{"formula": "Se2S", "sg": "C2", "case": "P on S's site", "xc": "r2SCAN+rVV10 with HSE06 band edges", "(0/-) thermodynamic transition level above the valence band edge [eV]": 0.82, "(0/-) thermodynamic transition level below the conduction band edge [eV]": 1.23}
{"formula": "brannerite-type O6V2Zn", "sg": "C2/m, No. 12", "case": "Ho substitutional on Zn", "xc": "r2SCAN with HSE06 band edges", "remark": "further charges may be stable; 4f levels left out", "(+/0) thermodynamic transition level above the valence band edge [eV]": 2.77, "(+/0) thermodynamic transition level below the conduction band edge [eV]": 1.04}